Computed values

* a bilayer of H-WSeTe (Te-W-Se from the bottom) on H-WSeTe (Se-W-Te from the bottom) in AbA BcB stacking, sites lettered from the bottom, anions in capitals: optB86b-vdW (remark: not checked against measurements; sensitive to the choice of valence shells) interlayer spacing between the facing atomic planes 3.566 Å